First-principles data

monoclinic indium digermanate, indium-site ruthenium, 1 in 6 by MACE-MPA-0 (machine-learned potential) → substitution energy 3.11 eV
WSnCdO6 in P42nm, no. 102 by PBEsol (remark: without LO-TO splitting) → maximum zone-center phonon frequency (no LO-TO splitting) 854 cm^-1
AlZn2AgSc4 in R-3m, no. 166, (10-10) surface plane, 5.5 Å film by PBEsol → surface energy 1.51 J m-2
Zn3Hg2SeS2Te2 in Cm, no. 8 by PBEsol → calculated bandgap 0.00 eV
Th2Ge in I4/mcm by SevenNet-0 (machine-learned potential) → V/N 28.0 Å³/atom
Au2YMg2 in I4/mmm, no. 139, (100) surface plane, 4.0 Å film by TM → work function Φ 3.72 eV
Ga2CuLaMg in I-4m2, no. 119, (100) surface plane, 6.4 Å film by WC → work function Φ 3.09 eV
Co2RhIr in I-4m2, no. 119, (100) surface plane, 5.4 Å film by r²SCAN → net magnetization 1.42 μB/atom